Computed values

formula, space group, case, method, remark, result
amorphous In-Ga-Zn oxide (In:Ga:Zn = 2:1:3), -, "Zn atom (bonded to 4 O; 3.60 Å from the defect) at an O vacancy holding one H (charge -1; as H on metal; the missing O was bonded to 3 In and 1 Zn; nearest metals In at 2.0 Å, Zn at 2.4 Å, In at 2.4 Å, In at 2.5 Å and Zn at 2.9 Å)", r2SCAN meta-GGA, "not checked against measurements; a learned potential made the glass; metals trap two of the electrons, and in HSE06 such forms are almost never as stable as charge +1; includes a lasting rearrangement of the glass; without the cell's charged background, about 0.2 eV higher per unit of positive charge; with the core hole its sign may differ", initial-state Zn 1s binding-energy shift (relative to its element's mean in the defect-free film) 0.11 eV; initial-state Zn 1s binding-energy shift (relative to the same atom without the defect) 0.20 eV
surface reaction Si3H8* → SiH3SiH2* + SiH3* over Si-terminated C54-phase TiSi2(111) pre-covered by 10.3 adsorbed CH3 per square nanometre, -, in-plane cell area 1.36 nm², harmonic transition-state theory on r²SCAN+rVV10//rev-vdW-DF2, "the same calculation in rev-vdW-DF2 missed its lab check on clean surfaces' barriers; the surface itself rearranges; it may split as it lands; the layer has a lower arrangement that the search missed; may include a further rebuilding of the surface; only an estimate, as no saddle converged", log10 of the forward rate constant in s⁻¹ (200 °C) -19.4; log10 of the forward rate constant in s⁻¹ (300 °C) -13.7; log10 of the forward rate constant in s⁻¹ (400 °C) -9.7
amorphous indium-gallium oxide (2:1 In:Ga), -, "O atom (bonded to 2 In and 2 Ga; 3.58 Å from the defect) at an O vacancy holding two H (charge +2; as one H on metal and a hydroxyl; the missing O was bonded to 4 In; nearest metals In at 2.1 Å, In at 2.2 Å, In at 2.5 Å, In at 2.6 Å and Ga at 3.6 Å)", r2SCAN meta-GGA, such values missed their lab check; a learned potential made the glass, quadrupole coupling C_Q of ¹⁷O -3.08 MHz; field-gradient asymmetry η 0.74
zircon-type HfO4Si, -, "complex of P replacing Si and Si on the Hf site, charge 0, spin 1/2, about C1 symmetry, nucleus: O with 1 Si at 1.59 Å and 1 Hf at 2.07 Å, 2.33 Å from the atom with the most spin", r²SCAN on HSE06 geometries, -, quadrupole coupling eQVzz/h of ¹⁷O -2.62 MHz; net spin on the atom (in its Voronoi cell) 0.030 electrons
4H-CSi, -, "complex of S replacing C and S replacing C, 4H polytype, charge +1, spin 1/2, on the hexagonal site of C and the quasi-cubic site of C, about Cs symmetry, nucleus: C with 4 Si at 1.84 to 1.89 Å, 1.86 Å from the atom with the most spin, mean of 2 alike", HSE06 hybrid DFT, -, isotropic ¹³C hyperfine coupling a 26.2 MHz; axial ¹³C hyperfine coupling b (A∥ = a + 2b) 1.44 MHz; net spin on the atom (in its Voronoi cell) 0.027 electrons; net s spin on the atom (in its PAW sphere) 0.004 electrons; net p spin on the atom (in its PAW sphere) 0.003 electrons
β-Ga2O3, No. 12, "complex of Ca replacing Ga and Hf replacing Ga, ground-state configuration in each charge state", HSE06 hybrid DFT, the supercell may bias an open shell's anisotropy; it may have changed its form; not checked against measurements, transition level above the valence band top at -2% biaxial strain in the (001) plane (+1/0) 0.530 eV
adsorbate-free Ir(111), -, "N atom (in C8H20N2Si; bonded to H, C and Si, and to Ir of the surface) of reacted SiH2(NHtBu)2 (split into C8H20N2Si (on Ir) and 2 × H (on Ir)), adsorption density 0.63 nm⁻²", r²SCAN ΔSCF on r²SCAN+rVV10 geometries, not checked against measurements; other products may be lower, "core-level N 1s binding-energy shift (relative to N bonded to H, C and Si in gaseous SiH2(NHtBu)2, after adding the adsorbate-free surface's work function) 0.37 eV; initial-state part of the N 1s shift (relative to N bonded to H, C and Si in gaseous SiH2(NHtBu)2, after adding the adsorbate-free surface's work function) 3.18 eV; final-state (screening) part of the N 1s shift (relative to N bonded to H, C and Si in gaseous SiH2(NHtBu)2, after adding the adsorbate-free surface's work function) -2.81 eV"
Al7BN8, Cm, "interstitial Pd, an ordered alloy", DD-RSH-CAM, a lower state may be missing; this method missed its lab check on levels, zero phonon line (electron capture at charge +1) 3.80 eV; relaxation energy (electron capture at charge +1) 0.85 eV; mean phonon energy (electron capture at charge +1) 90 meV; lower bound on the Huang Rhys factor (electron capture at charge +1) 9.4; classical barrier to nonradiative capture (electron capture at charge +1) 2.58 eV; emission peak if radiative (electron capture at charge +1) 2.96 eV
C-type O3Sc2, -, "Au replacing Sc, at the 24d position, 6 × O at ⟨d⟩ = 2.12 Å, all Δμ = 0 relative to the elements", rev-vdW-DF2 with HSE06 band edges, not checked against measurements, formation energy with Fermi level in mid gap 9.87 eV; most stable charge with Fermi level in mid gap 0.00 e
dissociation of adsorbed HCOOH into adsorbed COOH and H on CO-precovered Mo(110) (7.1 CO per nm²), -, in-plane cell area 1.12 nm², RPBE//rev-vdW-DF2, "the barrier may be too high, as the path starts above the reactants' lowest state; any barrier to entering the layer is left out", energy of the transition state relative to the gas-phase reactant -0.16 eV
the reaction MoNBr2* + H* → MoNBr* + HBr* on Mo/N-terminated β-Mo2N(001), -, -, harmonic transition-state theory on rev-vdW-DF2, "this method missed its lab check on barriers; no saddle, and the path may rise further", "log10 of the forward rate constant in s⁻¹ (200 °C, per site at unit coverages) -11.9; log10 of the forward rate constant in s⁻¹ (300 °C, per site at unit coverages) -7.3; log10 of the forward rate constant in s⁻¹ (400 °C, per site at unit coverages) -4.2; log10 of the backward rate constant in s⁻¹ (300 °C, per site at unit coverages) 7.5"
polar orthorhombic Hf0.5Zr0.5O2 (space group 29) with cation-site Ba at 3.12% and compensating O vacancies on 1.56% of the O sublattice, -, "film orientation (111), biaxial strain +1%, one Zr16Hf15BaO63 SQS, switching path: uniform, via Pbcm, oxygen through the cation planes", r²SCAN+rVV10, not checked against measurements, "switching barrier 149.0 meV per formula unit; energy of the reversed state relative to the start, with the dopants left in place 2.4 meV per formula unit; spontaneous polarization (half the charge switched along c) 65.6 μC/cm²; spontaneous polarization (normal to the film) 37.8 μC/cm²"
"AlN(10-10), with one F on each top Al and one H on each top N", -, "Hf atom (bonded to 4 N, and to 2 F of the surface) of intact adsorbed Hf(NMe2)4, adsorption density 1.08 nm⁻²", PBEsol ΔSCF on r²SCAN+rVV10 geometries, "its lab check passed, but had no case like this; its calibration, in a metal, may not carry over; less sure for a transition metal in a compound", "core-level Hf 4f7/2 binding energy (from the vacuum level of the adsorbate-free surface, calibrated to one measured line) 21.22 eV"
"initially bare Nb(110), after adsorbing 6.5 O per nm²", -, 0.92 nm² cell, r²SCAN+rVV10, from a provisional projection, mean O-Nb ICOHP (added O bonded to 3 Nb) -4.42 eV; mean O-Nb bond order ICOBI (added O bonded to 3 Nb) 0.59
c-BN, -, "complex of C replacing N and O replacing N, charge +1, spin 1/2, about C1 symmetry, nucleus: N with 4 B at 1.56 to 1.59 Å, 2.51 Å from the atom with the most spin", PBEsol on HSE06 geometries, -, isotropic ¹⁴N hyperfine coupling a 3.35 MHz; axial ¹⁴N hyperfine coupling b (A∥ = a + 2b) 2.80 MHz; quadrupole coupling eQVzz/h of ¹⁴N 0.27 MHz; net spin on the atom (in its Voronoi cell) 0.045 electrons
Ce-doped α-Ga2O3 (R-3c) with 3.12% of the Ga sites substituted (1.3×10²¹ cm⁻³), -, "periodic dopants in charge state q = 0, undoped lattice parameters from r2SCAN, w/o SOC", TASK on r²SCAN geometries, "the same calculation in HSE06 missed its lab check; dopant states pin the Fermi level, so the carrier count is an estimate", Fermi level above the valence band edge 5.064 eV
H-covered Si(100)-p(2×1) with all dimers doubly occupied (one H per dimer Si), -, "Zr atom (in C9H17N2Zr; bonded to 2 N and 5 C, and to Si of the surface) of the adsorbed product of the step Si-H* + ZrCp(NMe2)3 → Si-Zr(C5H5)(NMe2)2* + HNMe2, adsorption density 0.85 nm⁻²", r²SCAN on r²SCAN+rVV10 geometries, the product may have lower forms, "Bader charge of Zr (ground state) 2.11 e; Bader charge of Zr (with the core hole, counting its charge) 1.87 e; adsorbate's gain of Bader electrons with the core hole (which overstates the charge transfer) 0.44"
decomposition of adsorbed SiF2I to adsorbed SiF2 and adsorbed I on silicon-terminated HfSi(210) (indexed with b < c < a), -, -, harmonic transition-state theory on rev-vdW-DF2, this method missed its lab check on barriers, "log10 of the forward rate constant in s⁻¹ (200 °C) 11.8; log10 of the forward rate constant in s⁻¹ (300 °C) 12.0; log10 of the forward rate constant in s⁻¹ (400 °C) 12.1; log10 of the backward rate constant in s⁻¹ (300 °C, per site at unit coverages) 12.1"
α-cristobalite SiO2(101) surface with 4.9 single silanol groups/nm², -, "reaction O-AlBr2* + NH3 → O-AlBr(NH2)* + HBr (co-reactant's ligand exchange; following O-H* + AlBr3 → O-AlBr2* + HBr; the grafted Al is bonded to one O and one OH of the surface), in-plane supercell area of 1.63 nm²", r²SCAN+rVV10, the saddle covers only part of the step; the saddle may be that of another motion, calculated gap of the thin slab with its surface states (at the transition state) 4.50 eV
aqueous reaction H3PO4 + Zn(OH)(SeH)(H2O)2 → Zn(OH)(OP(O)(OH)2)(H2O)2 + SeH2, -, "un-ionized molecules at 1 M in pure water, without explicit solvation", DLPNO-CCSD(T)/CBS//B3LYP-D4 plus ωB97M-V/SMD solvation, checked against only a few measurements, Gibbs energy of reaction at 25 °C -7.6 kJ/mol
"hydroxylated monoclinic HfO2(-111), with 2.3 terminal OH, 2.3 bridging OH and 2.3 H2O per nm²", -, "surface Hf atom (bonded to 6 O, and to O of the adsorbate; 2.0 Å below the adsorbate-free surface's top heavy atom) beside intact adsorbed acetylacetone (enol), coverage 0.76 per nm²", HSE06 ΔSCF on r²SCAN+rVV10 geometries, "its lab check passed, but had no case like this; at best metastable, as a reacted form is lower; less sure for a transition metal in a compound", core-level Hf 4f7/2 binding-energy shift (relative to the substrate's own line) 0.30 eV
amorphous Al2O3 with 7.2 F atoms/nm², -, "As atom (bonded to 3 H, and to Al of the surface) of intact adsorbed AsH3, adsorption density 0.90 nm⁻²", PBEsol ΔSCF on r²SCAN+rVV10 geometries, "its lab check passed, but had no case like this; one small patch, and a learned potential made the glass; the surface is metastable, as it has a lower form; its calibration, in a metal, may not carry over", "core-level As 3d5/2 binding energy (from the vacuum level of the adsorbate-free surface, calibrated to one measured line) 49.97 eV"
amorphous In-Ga oxide (In:Ga = 1:5), -, "Ga atom (bonded to 4 O; 3.15 Å from the defect) at an O vacancy (charge +2; the missing O was bonded to 1 In and 2 Ga; nearest metals Ga at 2.1 Å, Ga at 2.3 Å, In at 2.4 Å, Ga at 3.1 Å and Ga at 3.2 Å)", LAK on r²SCAN geometries, such values missed their lab check; a learned potential made the glass; includes a lasting rearrangement of the glass, quadrupole coupling C_Q of ⁷¹Ga 14.0 MHz
HfO2 on GaN(0001), -, Ga atom (bonded to 3 N at 1.92 to 1.95 Å and 1 O at 1.97 Å; 4.0 Å from the defect's centre; 0.9 Å into the GaN from the interface at the Ga face (0001) of GaN) at an O vacancy (charge +2; 2.5 Å into the amorphous HfO2 from the interface at the Ga face (0001) of GaN) in a stack, PBEsol ΔSCF on HSE06 geometries, atoms' shifts narrowly missed their lab check; one small model of the interface, core-level Ga 2p binding-energy shift (relative to the mean line inside the GaN without the defect) 0.65 eV; initial-state part of the Ga 2p shift (relative to the mean line inside the GaN without the defect) 0.52 eV; final-state (screening) part of the Ga 2p shift (relative to the mean line inside the GaN without the defect) 0.13 eV
rhombohedral BaO3Ti, No. 160, N in an interstitial position, r²SCAN with HSE06 band edges, a lower state may be missing; a further charge may be stable, highest stable charge 5 e; lowest stable charge -1 e
AlAs, F-43m, "perfect screw dislocation, Burgers vector 1/2⟨110⟩, line along ⟨110⟩, core structure: glide set, reconstructed with a double period, dipole array with cores 20 Å apart", dielectric-dependent r²SCAN hybrid on r²SCAN geometries, not checked against measurements, line energy (core and elastic parts) 0.872 eV/Å
amorphous Ga-Zn oxide (Ga:Zn = 1:2), -, "O atom (bonded to 1 Ga and 2 Zn at 1.81 to 1.93 Å) (the lower in coupling of 2 such), defect-free, quenched sample 7", r²SCAN with semicore states, such values missed their lab check; a learned potential made the glass, quadrupole coupling C_Q of ¹⁷O 3.68 MHz
single Ta adatom on Cu(100) with both in-plane lattice constants reduced by 1.5%, -, -, transition-state theory on PBEsol with r²SCAN+rVV10's prefactor, "not checked against measurements; functionals disagree on its spin; the prefactor is assumed, and may be tenfold off", rate per path of exchange with a surface atom (25 °C) 0.35 s⁻¹; rate per path of exchange with a surface atom (100 °C) 130 s⁻¹; rate per path of exchange with a surface atom (250 °C) 120000 s⁻¹; rate per path of exchange with a surface atom (400 °C) 5.2e+06 s⁻¹
NbSi2, No. 180, "vacancy-mediated Mg diffusion, Si-substitutional, in a pair with V_Si, rich limits at Δμ_i = 0 or zero vacancy formation energy, whichever is reached first, without other compounds", r2SCAN meta-GGA, this method missed its lab check; diffusion in real samples may be far faster, activation energy of diffusion with equilibrium vacancies (Nb-rich) 2.45 eV; activation energy of diffusion with equilibrium vacancies (Si-rich) 3.25 eV
amorphous indium-zinc oxide (2:1 In:Zn), -, "O atom (neighbours In at 2.08 Å (which has 5 O), In at 2.15 Å (6 O), In at 2.19 Å (6 O), In at 2.23 Å (6 O)), no defects, quench #4", r2SCAN meta-GGA, not checked against measurements; a learned potential made the glass, initial-state O 1s binding-energy shift (relative to its element's mean in the defect-free film) -0.04 eV
the aqueous cleavage of the Si-N bond of Si(NH2)2(OH)-NHSiH3 (a cluster model of silicon nitride) by HF, -, "no further explicit waters, etchant at 1 mol/L, associative path", ωB97M-V/C-PCM//B3LYP-D4, this method missed its lab check, Gibbs energy of the product complex relative to the separated reactants (25 °C) -62.7 kJ/mol
amorphous In-Ga-Zn-O (In:Ga:Zn = 1:4:1), -, "In atom (bonded to 6 O; to 5 O without the defect; 3.54 Å from the defect) at interstitial H (charge -1; as H on metal; nearest metals In at 1.8 Å, In at 3.0 Å, Ga at 3.1 Å, Ga at 3.2 Å and Ga at 3.2 Å)", r2SCAN meta-GGA, "such values missed their lab check, which had only other elements; a learned potential made the glass; usually not the lowest form at this charge; includes a lasting rearrangement of the glass", quadrupole coupling C_Q of ¹¹⁵In -208 MHz; field-gradient asymmetry η 0.52